First-principles data

At the PET-OMAD-S (machine-learned potential) level, Pd6MgIn [Cmmm] shows a bulk elastic modulus of 153 GPa.

At the DFT-PBEsol level, a (110) slab of Ca2ZnGa6 [C2/m] (thickness t = 5.0 Å) shows a specific surface energy of 0.81 J/m^2.

At the MS1 level, V substituting for Ga in zinc-blende GaP [F-43m] (1 in 27) shows a total magnetic moment per cell of 2 μB and a maximum atom-resolved spin moment of 1.821 μB.

At the r2SCAN+D3(BJ) level, the neutral N interstitial (N(i)) in TaNb2Ir [P4_2/mmc] (relative to the pure elements, supercell of 32 atoms) (remark: doubtful: this method may have relaxed the cell to another structure than the given one) shows a formation energy of 0.23 eV.

According to DFT-r2SCAN, FePtPdNi [R3m] has a D(E) averaged from about 0.2 eV below to about 0.2 eV above E_F of 0.826 states/eV per atom, a mean Fermi speed of 3.967 10⁵ m/s, a spin polarization ratio near the Fermi energy of -63.33 % and a maximum atom-resolved spin moment of 3.210 μB.

At the DFT-PBEsol level, an Au substitutional on Pd (Au(Pd)) in LaRhPdGa2 [I-4m2] (sublattice concentration 1/5) shows a D(E) averaged from about 0.4 eV below to about 0.4 eV above E_F of 0.620 states/eV per atom.

At the vdW-DF-cx level, LaYTa2O8 [C2] shows a mean atomic volume of 12.9 Å³ per atom.

At the DFT (LDA) level, the (010) surface of Pb4S3Se [P21/m] (6.3 Å film) shows an ionization energy of 4.86 eV.

According to PBEsol+SOC, cubic chromium nitride (remark: not the ground state) has a total magnetic moment per atom of 0.93 Bohr magnetons per atom.

According to vdW-DF3-opt2, Ge3Si2C [P3m1] has a D(E) averaged from about 0.4 eV below to about 0.4 eV above E_F of 0.117 states/eV per atom.

According to DFT (LDA), Pt4Si [P4/nmm] (remark: doubtful: it includes the strain energy of another functional's geometry) has a formation energy per atom of -0.44 eV atom⁻¹.

According to DFT-HSE06, Cu3NiAl6 [Amm2] has a formation energy per atom of -0.20 eV atom⁻¹.

According to DFT-r2SCAN, LaAuSi [P6_3/mmc] has an a of 4.365 Å and a lattice constant c of 8.515 Å.

According to DFT-r2SCAN, a Ti substitutional on Ca (Ti(Ca)) (11-fold site) in Ca3SiO [Imma] (16.7% Ti substitution) has an a of 6.644 Å, a unit-cell parameter b of 8.889 Å, a lattice constant c of 6.644 Å, a ⟨d_NN⟩ (dopant site, 2-fold coordination) of 2.164 Å and a per-atom volume change ΔV/V_0 of -5.396 %.

According to AM05, a Sb substitutional on Si (Sb(Si)) in tristrontium silicate [P4/ncc] (sublattice concentration 1/4) has a total magnetic moment per cell of 0.999 μB and a maximum atom-resolved spin moment of 0.212 μB.

According to DFT-PBEsol, a (010) film of Pd5Ag (about 12 Å thick) has an a of 3.876 Å, a unit-cell parameter b of 3.921 Å, an average distance from each atom to its closest neighbor of 2.737 Å and a distance between the outermost atomic planes of 9.753 Å.

According to r2SCAN+D3(BJ), Bi2Ge2O7 [C2/m] has a harmonic average of the effective mass of holes over crystal directions of 1.483 m0.

According to DFT-r2SCAN, a (010) slab of copper germanate [P2_1/c] (thickness t = 10.1 Å) (remark: doubtful: two programs disagree under PBEsol) has a total magnetic moment per atom of 0.20 Bohr magnetons per atom.

According to r2SCAN+D3(BJ), neutral interstitial Ga (Ga(i)) in ordered Ga0.2Al0.8P0.8As0.2 [Cm] (relative to the pure elements, supercell of 30 atoms) (remark: doubtful: it includes the strain energy of another functional's geometry) has a formation energy of 3.75 eV.

At the DFT (LDA) level, ordered Rb0.5K0.5CaSb [P4mm] shows a calculated maximum bandgap in the neighbourhood of the Fermi energy of 1.341 eV and a calculated E_LUMO − E_HOMO of 1.341 eV.

At the OFR2 level, a (110) slab of Ir3Rh2 [I4/mmm] (thickness t = 7.6 Å) (remark: doubtful: it includes the strain energy of another functional's geometry) shows a specific surface energy of 3.07 J/m^2.

According to DFT-HSE06, SrCuSi3 [I4mm] has a D(E) averaged from about 0.4 eV below to about 0.4 eV above E_F of 0.183 states/eV per atom.

According to DFT-PBEsol, a neutral Y-on-Rh antisite defect (Y(Rh)) (site 2 of 2) in Y4Rh3Au [P4/mmm] (relative to the pure elements, supercell of 32 atoms) (remark: doubtful) has a formation energy of 3.11 eV.

At the DFT-r2SCAN level, a neutral Zr-on-Pd antisite defect (Zr(Pd)) in ZrPdAg [P6_3/mmc] (relative to the pure elements, supercell of 36 atoms) (remark: doubtful: the cell's symmetry or starting geometry may have kept it from a lower structure) shows a formation energy of 2.68 eV.